Simulation summary

Compound	Symmetry	Method	Density [g/cm^3]	Average nearest-neighbor distance ⟨d_NN⟩ [Å]	a-axis lattice constant [Å]	Unit cell dimension b [Å]	c-axis length [Å]	Average Ni-site bond length (10 nearest neighbors) [Å]
CuNiAl	Pmmm	PBEsol	5.923	2.385	2.643	3.952	4.007	2.439